Calculated properties

1. ScRhCu2 (I4/mmm, tetragonal): LDA formation energy per atom -0.47 eV/atom
2. Mo2SeTe3 (C2/m, monoclinic), two-dimensional crystal, 1 monolayer: rev-vdW-DF2 (remark: doubtful) IP 5.03 eV